Simulation summary

Q: What does r2SCAN+rVV10 give for CsNaPH in P3m1?
A: The electron effective mass is 0.38 m_e.